Computed values

We ran DFT-r2SCAN on K2O8V3 (P4bm) and found that its ΔH_f is -2.59 eV per atom.